Simulation summary

## TaMo$_2$S$_5$Se, 2D sheet
SCAN results
average DOS within approximately ±0.2 eV of the Fermi level: 0.296 states/eV per atom

## tetragonal ZrCo$_2$Si$_2$ (I4/mmm), strained +1.5% in shear between [100] and [001]
DFT-LDA results
average DOS within approximately ±0.2 eV of the Fermi level: 0.519 states/eV per atom

## cubic PdAuInSb (F$\bar{4}$3m)
DFT-LDA results
average DOS within approximately ±0.2 eV of the Fermi level: 0.756 states/eV per atom
avg. Fermi velocity v$_F$: 5.239 10⁵ m/s

## orthorhombic PdTh (Pnma)
DFT-LDA results
average DOS within approximately ±0.2 eV of the Fermi level: 0.892 states/eV per atom